Calculated properties

- NH$_{2}$-terminated α-cristobalite SiO$_{2}$(101) (4.9 NH$_{2}$/nm²), band of the antisymmetric N-H stretch of weakly hydrogen-bonded NH2 bonded to Si (3 modes per cell) at the reacting site before the step N-H* + Hf(NEtMe)4 → N-Hf(NEtMe)3* + HNEtMe, 1.6 nm² cell: r2SCAN+rVV10 (remark: such values missed their lab check in r2SCAN+rVV10; one of several forms of this termination; rough for a hydrogen-bonded group) fundamental frequency in the Morse oscillator model 3442 cm^-1